* W₂Mo in Cmcm, (001) slab, t_film = 8.9 Å: DFT-PBEsol (remark: doubtful) N(E) within ~0.2 eV of E_F 0.835 states/eV per atom
* Nb2VAu2 in I4/mmm, (001) surface, 22.8 Å film: hybrid DFT (HSE06) vacuum work function 4.75 eV
* tantalum diboride in P3̄m1, Al dopant on a Ta site, substitution level 1/18: optB88-vdW (remark: doubtful: it includes the strain energy of another functional's geometry) substitutional energy 1.99 eV
* Mn2AsSb in P-6m2, (11-20) surface, 7.5 Å film: DFT-PBEsol γ_surf 1.17 J m⁻²
* Sc₈RuCu₂ in C2/m, (110) slab, t_film = 13.4 Å: rev-vdW-DF2 vacuum work function 3.30 eV
* Ag6CuPt7 in Amm2: DFT (r2SCAN) (remark: doubtful) N(E) within ~0.4 eV of E_F 0.674 states/eV per atom
* Sc₂Ru₃Ni in R3̄m, neutral Ni-on-Ru antisite, cell size N_atoms = 24: DFT-PBEsol N(E) within ~0.4 eV of E_F 0.860 states/eV per atom
* Ge₃Sb₂Se₂Te₄ in Cm, neutral Sb-on-Se antisite (site 1 of 2), 33-atom simulation cell, with respect to the elemental phases: rVV10 (remark: doubtful: it relaxed to a cell whose proportions differ from the given one's by over 8%) ΔE_f 0.58 eV